{"formula": "trigonal Sc2InAl3N6", "sg": "No. 164", "case": "under biaxial strain of -0.8% in the (0001) plane", "xc": "DFT (PBEsol)", "strain energy [meV/atom]": 2.335, "direction-averaged in-plane stress σip (positive for tension) [GPa]": -4.515}
{"formula": "Rb6OPo2", "sg": "P-3m1", "xc": "DFT (PBEsol)", "ΔEf [eV per atom]": -0.94}
{"formula": "Zr3TiBi2As2", "sg": "P3m1", "xc": "r2SCAN-L", "ΔEf [eV per atom]": -0.80}
{"formula": "Mg2SiS4", "sg": "I-42m", "xc": "hybrid DFT (HSE06)", "theoretical smallest direct gap [eV]": 5.062}
{"formula": "tetragonal Al3As2Sb", "sg": "No. 119", "xc": "DFT (LDA)", "remark": "doubtful: it includes the strain energy of another functional's geometry", "ΔEf [eV per atom]": -0.36}
{"formula": "tetragonal Hf4PtCu", "sg": "No. 123", "xc": "DFT (PBEsol)", "bulk resistivity at room temperature [μΩ·cm]": 37.1}
{"formula": "cubic RaTe", "sg": "No. 225", "xc": "DFT (r2SCAN)", "low-frequency dielectric constant": 11.4}
{"formula": "orthorhombic In2HfO5", "sg": "No. 63", "xc": "DFT (PBEsol)", "lowest optical-branch frequency at the BZ center (negative for an imaginary mode) [1/cm]": 74.66, "average ε∞": 4.257, "κl,avg (300 K) [W/m-K]": 6.604, "Tr(κL)/3 at room temperature with zero isotopic mass variance [W/m-K]": 6.612, "directionally averaged long-wavelength refractive index": 2.063}
{"formula": "cubic VFe3", "sg": "No. 221", "case": "+1% [111] uniaxial strain", "xc": "DFT (PBEsol)", "remark": "doubtful", "DOS near EF (about ±0.2 eV) [states/eV per atom]": 0.955, "mean Fermi velocity ⟨vF⟩ [10⁵ m/s]": 3.636, "near-EF spin polarization [%]": -35.43, "maximum local spin moment [μ_B]": 1.107, "strain energy [meV/atom]": 1.360, "axial stress under uniaxial loading (tensile positive) [GPa]": 4.027}
{"formula": "cubic NiSnGe", "sg": "No. 216", "xc": "DFT (PBEsol)", "maximum zone-centre phonon frequency ω_max of the modelled cell [1/cm]": 209.9, "mixing enthalpy with respect to Fm-3m NiSn2 and Fm-3m NiGe2 [meV/atom]": 35.10}
{"formula": "tetragonal Ag2GaBSe4", "sg": "No. 82", "xc": "DFT (r2SCAN)", "bulk modulus B0 [GPa]": 67}
{"formula": "tetragonal WRu5Al4", "sg": "No. 123", "xc": "DFT (PBEsol)", "remark": "without LO-TO splitting", "highest-frequency Γ mode without LO–TO splitting [1/cm]": 346}
{"formula": "trigonal Hf2TaSe3Te3", "sg": "No. 156", "case": "under biaxial strain of -4.5% in the (0001) plane", "xc": "HSE06+D3(BJ)", "theoretical E_gap [eV]": 0.00}
{"formula": "trigonal B3P2Sb", "sg": "No. 156", "xc": "PBEsol on HSE06 bands+SOC", "directionally averaged electron mobility at room temperature [cm² V⁻¹ s⁻¹]": 743.2, "ab-plane electron mobility μe at room temperature [cm² V⁻¹ s⁻¹]": 756.5, "300 K electron mobility along the crystallographic c-axis [cm² V⁻¹ s⁻¹]": 716.5, "average in-plane electron mobility at room temperature (strain plane) [cm² V⁻¹ s⁻¹]": 756.5, "cross-plane electron mobility (normal to the strained plane, 300 K) [cm² V⁻¹ s⁻¹]": 716.5, "μh (300 K, directional average) [cm² V⁻¹ s⁻¹]": 1827}
{"formula": "LiNbO3-type MgTiO3", "sg": "R3c", "xc": "DD-r2SCANH", "theoretical smallest direct gap [eV]": 6.041, "experiment": "MgTiO3 (geikielite, R-3): band gap 3.7 eV"}
{"formula": "β-Si3N4", "case": "uniaxially strained by +2% along [0001], zero transverse strain", "xc": "DFT (r2SCAN)", "average nearest-neighbor distance ⟨dNN⟩ [Å]": 1.737, "shortest bond length from Si to its first coordination sphere [Å]": 1.734, "distance from Si to its farthest first-shell neighbor [Å]": 1.754}
{"formula": "LiSnBr3", "sg": "P21/m", "case": "+2.25% shear strain between [100] and [010]", "xc": "DFT (r2SCAN)", "lowest optical-branch frequency at the BZ center (negative for an imaginary mode) [1/cm]": 26.17, "average ε∞": 3.854, "directionally averaged long-wavelength refractive index": 1.963}
{"formula": "orthorhombic ordered CdSe0.5S0.5", "sg": "No. 65", "xc": "DFT (r2SCAN)", "density [g/cm³]": 4.903, "average nearest-neighbor distance ⟨dNN⟩ [Å]": 2.564, "cell length a [Å]": 10.14, "length of lattice vector b [Å]": 10.48, "c-axis length [Å]": 4.281, "S–neighbour distance averaged over the 4 closest atoms [Å]": 2.556}
{"formula": "monoclinic Y6Ge2Te3Se", "sg": "No. 5", "xc": "hybrid DFT (HSE06)", "theoretical E_gap [eV]": 0.00}
{"formula": "orthorhombic MnSe", "sg": "No. 26", "case": "constrained to the MnS lattice", "xc": "DFT (r2SCAN)", "maximum zone-centre phonon frequency ω_max of the modelled cell [1/cm]": 288.5, "maximum local spin moment [μ_B]": 4.157}
{"formula": "tetragonal InO", "sg": "No. 139", "xc": "MS2", "theoretical E_gap [eV]": 0.73}
{"formula": "HfTi2Te6", "sg": "P-31m", "xc": "rVV10", "elastic stiffness c33 [GPa]": 45.51, "elastic stiffness c44 [GPa]": 14.79, "Poisson's ratio (Hill)": 0.254}
{"formula": "rhombohedral Be2CdZn2S5", "sg": "No. 160", "case": "under an applied pressure of 16 GPa", "xc": "DFT (LDA)", "theoretical smallest direct gap [eV]": 2.168}
{"formula": "trigonal Ta2TiSi3C6", "sg": "No. 156", "xc": "TM", "ΔEf [eV per atom]": -0.04}
{"formula": "V2Pd", "sg": "Fmmm", "xc": "DFT (PBEsol)", "lowest optical-branch frequency at the BZ center (negative for an imaginary mode) [1/cm]": 72.43, "electron-phonon mass enhancement parameter λ": 0.679, "300 K electron mean free path [nm]": 2.995}
{"formula": "rhombohedral CuSnS3", "sg": "No. 148", "case": "-0.75% [0001] uniaxial strain", "xc": "rVV10", "remark": "without LO-TO splitting", "highest-frequency Γ mode without LO–TO splitting [1/cm]": 321}
{"formula": "tetragonal Na2LiTaS4", "sg": "No. 111", "xc": "hybrid DFT (HSE06)", "theoretical E_gap [eV]": 4.19}
{"formula": "SrMg2BiSb", "sg": "Cmcm", "xc": "PET-OMAD-S (machine-learned potential)", "remark": "doubtful: the cell and its end members may not have kept one structure", "mixing enthalpy with respect to I4/mmm SrMg2Bi2 and I4/mmm SrMg2Sb2 [meV/atom]": 2.343}
{"formula": "monoclinic In3Ga3P5Bi", "sg": "No. 8", "xc": "DFT (PBEsol)", "Voigt–Reuss–Hill shear modulus [GPa]": 33.30, "aggregate Young's modulus Y (VRH) [GPa]": 85.27, "maximum zone-centre phonon frequency ω_max of the modelled cell [1/cm]": 347.4, "Poisson's ratio (Hill)": 0.280, "isotropic aggregate VP [km/s]": 4.578, "transverse acoustic velocity vT in polycrystalline form [km/s]": 2.529}
{"formula": "Cu3Ti-type Cu3Sn", "xc": "r2SCAN+SOC", "DOS near EF (about ±0.2 eV) [states/eV per atom]": 0.259}
{"formula": "trigonal CsGeSbI6", "sg": "No. 149", "xc": "DFT (r2SCAN)", "V/N [A^3/atom]": 50.7}
{"formula": "tetragonal ordered Hf0.5Zr0.5Mo", "sg": "No. 123", "xc": "DFT (PBEsol)", "(ρλ)_ab [10⁻¹⁶ Ω m²]": 4.303, "ρ0 × λ (∥ c) [10⁻¹⁶ Ω m²]": 4.129}